DFT results

We ran r2SCAN on Au5 Pd5 Pt2 in #12 and found that its small-sphere absorption in water over the 400–700 nm range is 19 μm²/μm³ and its small-sphere absorption in water over the 700–1350 nm range is 4.0 μm²/μm³.
We ran r2SCAN on P3 Rh1 Si3 in #4 and found that its valence-band separation E_v1 − E_v2 is 0.00 eV.